First-principles data

Task: estimate the r2SCAN+rVV10 result for La:HfO2, tetragonal P42/nmc, 6.25% cation-site substitution with 1.56% compensating and 3.12% additional uncompensated O-site vacancies (zero pressure, one Hf30La2O61 SQS) (remark: this method missed its lab check; the tetragonal cell is distorted, and is tetragonal only on average).
Answer: energy referenced to the polar Pca21 structure 26.2 meV per formula unit

Task: estimate the r2SCAN+rVV10 result for BaTiO3 in the perovskite structure with 1 La and 1 Ga substituting for Ba and Ti, respectively, per 8 f.u. (SG R3m, 1 SQS cell, unstressed) (remark: not checked against measurements).
Answer: O weight at the valence band maximum (VBM) 0.99, proportion of the conduction band edge derived from titanium states 0.90 and proportion of the conduction band edge derived from oxygen states 0.08